DFT results

According to HSE06-D3(BJ)//r2SCAN+rVV10, the etch step (*Ge)2(*GeH)Si(OH) + HF(g) + H2O(g) → (*Ge)2(*GeH)SiF + H2O(g) + H2O(g) (HF replacing OH, with H2O as the proton's relay) on dimer-reconstructed (100) face of Si₀.₅Ge₀.₅ with OH bound to each dimer's silicon atom and H to its germanium partner, alternating sides along the row (at the Si that starts bonded to O at 1.66, Ge at 2.39, Ge at 2.39 and Ge at 2.46 Å, whose 1.66 Å bond breaks, 1.22 nm² cell) (remark: not checked against measurements; one random arrangement of the alloy) has a co-adsorption energy of both molecules before reaction (negative if bound) of -1.19 eV, a reaction energy (from the separated reactants to the separated products) of -0.33 eV, a reaction energy (from the separated reactants to the adsorbed products, before desorption) of -1.08 eV and a desorption energy of both gaseous products of 0.74 eV.

According to RPBE//r2SCAN+rVV10, the reaction O-HfCl3* + H2O + H2O → O-HfCl2(OH)* + HCl + H2O (co-reactant's ligand exchange; following O-H* + HfCl4 → O-HfCl3* + HCl; the grafted Hf is bonded to one O and one OH of the surface) on hydroxylated (101) surface of α-cristobalite SiO₂, 4.9 OH nm⁻², all single silanols (1.63 nm² cell) (remark: not checked against measurements) has a co-adsorption energy of both molecules before reaction (negative if bound) of -0.86 eV, a reaction energy (from the separated reactants to the separated products) of 0.23 eV, a reaction energy (from the separated reactants to the adsorbed products, before desorption) of -0.05 eV and a desorption energy of both gaseous products of 0.28 eV.

According to RPBE//r2SCAN+rVV10, the etch step (*Si)2(*SiH)SiF + HF(g) + H2O(g) → (*Si)(*SiH)SiF2 + *SiH + H2O(g) (HF breaking the Si-Si back bond, with H2O as the proton's relay; biaxially strained by +2%) on Si(100)-(2×1), with one H on each dimer atom (1.23 nm² cell) (remark: not checked against measurements) has a co-adsorption energy of both molecules before reaction (negative if bound) of -0.34 eV, a reaction energy (from the separated reactants to the separated products) of -0.43 eV, a reaction energy (from the separated reactants to the adsorbed products, before desorption) of -0.39 eV and a desorption energy of the gaseous product of -0.04 eV.

At the HSE06-D3(BJ)//r2SCAN+rVV10 level, the etch step (*N)3Si(NH2) + HF(g) + H2O(g) → (*N)2SiF(NH2) + *NH + H2O(g) (HF breaking the Si-N back bond, with H2O as the proton's relay) on a-Si₃N₄ with 4.3 NH₂/nm² and 4.3 NH/nm² (at the Si that starts bonded to N at 1.72, N at 1.75, N at 1.77 and N at 1.77 Å, whose 1.77 Å bond breaks, 1.16 nm² cell) (remark: not checked against measurements; one patch of a glass that a learned potential made; one site of one small amorphous model; the surface is metastable, as it has a lower form) shows a co-adsorption energy of both molecules before reaction (negative if bound) of -1.31 eV.

At the rev-vdW-DF2//r2SCAN+rVV10 level, the etch step (*Ge)3GeH + H2O(g) + NH3(g) → (*Ge)3Ge(OH) + H2(g) + NH3(g) (H2O replacing H, with NH3 as the proton's relay) on Ge(111), with one H on each top Ge atom (1.25 nm² cell) (remark: not checked against measurements) shows a co-adsorption energy of both molecules before reaction (negative if bound) of -0.54 eV, a reaction energy (from the separated reactants to the separated products) of -0.05 eV, a reaction energy (from the separated reactants to the adsorbed products, before desorption) of -0.33 eV and a desorption energy of both gaseous products of 0.28 eV.